First-principles data

zircon-type ScVO4 [I41/amd, tetragonal]
functional: r²SCAN
density ρ: 3.78 g/cm^3
formation energy ΔEcp relative to the most competing phases: -55 meV atom⁻¹
crystal binding energy relative to isolated atoms: 6.48 eV/atom
experiment: density 3600 kg/m³, or 3.6 g/cm³

BaLaMgRuO6 [F-43m, cubic]
functional: r²SCAN
density ρ: 6.57 g/cm^3
crystal binding energy relative to isolated atoms: 5.74 eV/atom

Ta2AsTe2 [R-3m, rhombohedral]
functional: r2SCAN+rVV10
density ρ: 9.94 g/cm^3
formation energy ΔEcp relative to the most competing phases: 33 meV atom⁻¹
crystal binding energy relative to isolated atoms: 5.44 eV/atom
total density of states (TDOS) at EF: 0.50 per eV per atom

Eu2SiO4 [P-3m1]
functional: r²SCAN
density ρ: 6.42 g/cm^3
crystal binding energy relative to isolated atoms: 6.04 eV/atom
total density of states (TDOS) at EF: 0.08 per eV per atom
experiment: Eu2SiO4 (monoclinic, P21/c): density 6.67 g/cm³ (single crystal, 293 K)

defect chalcopyrite CdIn2Te4 [I-4]
functional: r2SCAN+rVV10
density ρ: 5.73 g/cm^3
formation energy ΔEcp relative to the most competing phases: -18 meV atom⁻¹
crystal binding energy relative to isolated atoms: 2.85 eV/atom
experiment: density 5.9 g/cm³ (defect chalcopyrite)

BiFe(BO3)2 [R-3, rhombohedral]
functional: r2SCAN+U
density ρ: 5.85 g/cm^3
formation energy ΔEcp relative to the most competing phases: 11 meV atom⁻¹

Th4Pa3Ru3 [Cmcm]
functional: r²SCAN
density ρ: 12.26 g/cm^3
formation energy ΔEcp relative to the most competing phases: 133 meV atom⁻¹
crystal binding energy relative to isolated atoms: 6.45 eV/atom
total density of states (TDOS) at EF: 1.08 per eV per atom

Na2AgSb [Cmcm, orthorhombic]
functional: r2SCAN+rVV10
density ρ: 4.48 g/cm^3
formation energy ΔEcp relative to the most competing phases: -31 meV atom⁻¹
crystal binding energy relative to isolated atoms: 2.48 eV/atom

MgV2O3 [Immm]
functional: r2SCAN+U
density ρ: 4.90 g/cm^3
formation energy ΔEcp relative to the most competing phases: 9 meV atom⁻¹

ZrWCo4Ga2 [I41/amd, tetragonal]
functional: r²SCAN
density ρ: 10.25 g/cm^3
formation energy ΔEcp relative to the most competing phases: -14 meV atom⁻¹
crystal binding energy relative to isolated atoms: 5.06 eV/atom
total density of states (TDOS) at EF: 0.17 per eV per atom

Ca4PdO6 [R-3c, rhombohedral]
functional: r²SCAN
density ρ: 4.33 g/cm^3
formation energy ΔEcp relative to the most competing phases: -2 meV atom⁻¹
crystal binding energy relative to isolated atoms: 5.22 eV/atom

Ba2HgAs2 [Pnnm, orthorhombic]
functional: r2SCAN+rVV10
density ρ: 5.66 g/cm^3
crystal binding energy relative to isolated atoms: 3.29 eV/atom

MgRu4Sn3 [R3, rhombohedral]
functional: r²SCAN
density ρ: 9.78 g/cm^3
formation energy ΔEcp relative to the most competing phases: 145 meV atom⁻¹
crystal binding energy relative to isolated atoms: 4.60 eV/atom
total density of states (TDOS) at EF: 0.73 per eV per atom

BaSr2Br6 [I4/mmm, tetragonal]
functional: r2SCAN+rVV10
density ρ: 4.22 g/cm^3
formation energy ΔEcp relative to the most competing phases: 28 meV atom⁻¹
crystal binding energy relative to isolated atoms: 4.09 eV/atom

EuVO4 [I41/amd]
functional: r²SCAN
density ρ: 5.31 g/cm^3
formation energy ΔEcp relative to the most competing phases: -154 meV atom⁻¹
crystal binding energy relative to isolated atoms: 6.02 eV/atom

LiPtGe [Pnma], no spin
functional: r²SCAN
density ρ: 9.40 g/cm^3
crystal binding energy relative to isolated atoms: 4.37 eV/atom
total density of states (TDOS) at EF: 0.318 per eV per atom

TlMoF6 [Immm]
functional: r2SCAN+U
density ρ: 3.34 g/cm^3
formation energy ΔEcp relative to the most competing phases: 39 meV atom⁻¹

Mn3Ni4Be2Tl [I4/mmm, tetragonal]
functional: r2SCAN+rVV10
density ρ: 8.16 g/cm^3
crystal binding energy relative to isolated atoms: 4.23 eV/atom
total density of states (TDOS) at EF: 0.258 per eV per atom

Cs2SrCaBi2 [P21/m, monoclinic]
functional: r²SCAN
density ρ: 5.08 g/cm^3
formation energy ΔEcp relative to the most competing phases: 45 meV atom⁻¹
crystal binding energy relative to isolated atoms: 2.51 eV/atom

CoO [Pm-3n]
functional: r2SCAN+U
density ρ: 4.25 g/cm^3
formation energy ΔEcp relative to the most competing phases: 102 meV atom⁻¹
experiment: CoO (fcc, Fm-3m): density 6.45 g/cm³

Ca3YSb3 [R3c, rhombohedral]
functional: r2SCAN+rVV10
density ρ: 4.63 g/cm^3
crystal binding energy relative to isolated atoms: 4.07 eV/atom

Ca2Fe2O5 [Ima2, orthorhombic]
functional: PBEsol
density ρ: 4.17 g/cm^3
experiment: Ca2Fe2O5 (srebrodolskite, Pnma): density 4.03 g/cm³ (calculated from X-ray cell)

Pd3Tl [Pm-3m, cubic]
functional: r²SCAN
density ρ: 13.12 g/cm^3
crystal binding energy relative to isolated atoms: 3.81 eV/atom
total density of states (TDOS) at EF: 0.86 per eV per atom

BaLaON [P21/c]
functional: PBE
density ρ: 6.30 g/cm^3
formation energy ΔEcp relative to the most competing phases: 57 meV atom⁻¹
crystal binding energy relative to isolated atoms: 5.48 eV/atom